DFT results

optPBE-vdW run on rhombohedral Fe2Co3Ni2 in R3m, (11-20) facet, t_film = 3.7 Å finished: electronic density of states near the Fermi level (within about 0.2 eV) = 1.266 states/eV per atom, spin polarization around the Fermi energy = -77.57 %, maximum local spin moment = 2.924 μB
rev-vdW-DF2 run on ZrTiPd in P4/mmm, (110) surface, 9.0 Å film finished: electronic density of states near the Fermi level (within about 0.2 eV) = 1.221 states/eV per atom
PBEsol run on tetragonal AgCd2GaO4 in I-42m finished: electronic density of states near the Fermi level (within about 0.2 eV) = 0.276 states/eV per atom
vdW-DF3-opt2 run on La4GeSb, (001) surface slab, ~9 Å thick, indexed on the ordered crystal's axes, outermost Sb replaced by Bi finished: electronic density of states near the Fermi level (within about 0.2 eV) = 1.438 states/eV per atom